First-principles data

a-InGaZnO4 model prepared by cooling at 270 K/ps, interstitial H (charge 0; as H on metal; nearest metals Zn at 1.7 Å, Zn at 1.9 Å, In at 2.7 Å, Ga at 2.9 Å and Ga at 3.1 Å); DFT-HSE06 (remark: not checked against measurements; a learned potential made the glass; the structure isn't a minimum in HSE06); energy relative to the average of the two neighboring charge states, positive if this configuration is never stable, with only the hydride counted at -1: 2.54 eV
Ru(CH3CH(CH2)CH3)Cl(CO)3* + H* → RuCl(CO)3* + CH3CH(CH3)CH3* on the Al/Ru-terminated RuAl(110) surface; RPBE//rev-vdW-DF2 (remark: this method puts whole depositions too far uphill; a ligand is bound by another atom than usual); reaction energy E_rxn, non-interacting separate adsorbates: -0.28 eV
post-reactive complex in the gas-phase reaction of SiF3OCH3 with CH3OH to give SiF2(OCH3)2 and HF, singlet; PW6B95-D3(BJ)//ωB97X-D3(BJ) (remark: not checked against measurements); enthalpy relative to the separated reactants at 298 K: 3.8 kJ mol⁻¹
decomposition of surface-bound CH3OH to surface-bound CH3O and H on Ir(111) with 2.9 coadsorbed CH2CHCH2 per nm², 1.03 nm² cell; harmonic transition-state theory on RPBE//rev-vdW-DF2 (remark: any barrier to entering the layer is left out); log10 γ (reaction probability per gas-phase collision with the surface, no blocking by the layer, 300 °C): -12.3
clean (110)-oriented InAs surface, reaction Ga (adatom) + In (top layer) → Ga (top layer) + In (adatom) (incorporation of an adatom), 1.57 nm² cell; HSE06-D3(BJ)//r²SCAN+rVV10 (remark: not checked against measurements); incorporation energy (negative if favourable): -0.40 eV
bare (111)-oriented copper surface, N atom (bonded to H and 2 C, and to Cu of the surface) of intact adsorbed HNEtMe, coverage 1.14 per nm²; PBEsol ΔSCF on r²SCAN+rVV10 geometries (remark: not checked against measurements); core-level N 1s binding-energy shift (relative to N bonded to H and 2 C in gaseous HNEtMe, after adding the adsorbate-free surface's work function): -0.13 eV
clean Mo(110) surface after addition of 1.2 S/nm², recoil ejection of S from the surface, kick along the outward normal to the S atom, which has 4 S-Mo bonds to the surface and is outermost, 0.84 nm² cell at 0 K, one trajectory after a recoil of 6.759 eV; r²SCAN molecular dynamics; magnetisation integrated within the S's atomic spheres at t = 8.59 fs: 0.00 Bohr magnetons; magnetisation integrated within the S's atomic spheres at t = 18.82 fs: 0.00 Bohr magnetons; magnetisation integrated within the S's atomic spheres at t = 32.4 fs: 0.52 Bohr magnetons; magnetisation integrated within the S's atomic spheres at t = 47.91 fs: 0.76 Bohr magnetons; magnetisation integrated within the S's atomic spheres at t = 72.15 fs: 0.91 Bohr magnetons; magnetisation integrated within the S's atomic spheres at t = 101.88 fs: 0.97 Bohr magnetons
SiH4 adsorbed on Si-terminated NiSi2(111) precovered with 9.5 Cl per nm², 1.15 nm² cell; optB88-vdW//rev-vdW-DF2 (remark: the same calculation in rev-vdW-DF2 missed its lab check on clean surfaces; the surface itself rearranges); binding energy to the surface (negative if bound): -0.26 eV; shift in adsorption energy vs. the clean surface (positive if weaker): 0.00 eV
Si(100)-(2×1) surface with every surface dimer terminated by one F per atom, etch step (*Si)2(*SiF)CF + F(g) → (*Si)(*SiF)CF2 + *Si• (F• breaking the C-Si back bond, from the C side; C in place of the reacting Si atom), 1.18 nm² cell; HSE06-D3(BJ)//r²SCAN+rVV10 (remark: not checked against measurements); ΔE from the separated reactants to the product: -1.99 eV
hexagonal La2O3 in P-3m1, fluorine–silicon complex (F(O)–Si(La)), charge +1, spin 1/2, on the O site with 6 La at a mean 2.73 Å, about C1 symmetry, nucleus: La with 7 O at 2.34 to 2.79 Å, 3.85 Å from the atom with the most spin; DFT-HSE06 (remark: hardly checked against measurements for such a metal; this charge is never the stable one; the cell is far too small for this state; the orbital term is left out, and may be large; the isotropic part lacks core polarization); lanthanum-139 principal hyperfine constant closest to zero: 23.2 MHz; lanthanum-139 principal hyperfine constant A2 (second largest in magnitude): 24.3 MHz; principal ¹³⁹La hyperfine coupling of largest magnitude: 24.5 MHz
monoclinic HfO2 in P2_1/c, silicon–vacancy complex (Si(Hf)–V(O)), on the O site with 3 Hf neighbours at a mean 2.08 Å, net spin 0 μB at charge +2 and 1 μB at charge +1; r²SCAN + one-dimensional multiphonon theory with HSE06 coupling (remark: one charge is never the lowest (negative U); other routes probably dominate; such values missed their lab check badly, and real capture can be far faster); direct nonradiative multiphonon electron capture cross section at room temperature, initial charge state +2: 4.3e-15 cm²
wurtzite OZn, silver–vacancy complex (Ag(Zn)–V(Zn)), charge 0, spin 1/2, about Cs symmetry, nucleus: O with 4 Zn at 1.97 to 1.98 Å, 2.98 Å from the atom with the most spin, mean of 2 alike; r²SCAN on HSE06 geometries; CQ(¹⁷O): -0.62 MHz; N↑ − N↓ in the atom's Voronoi cell: 0.037 electrons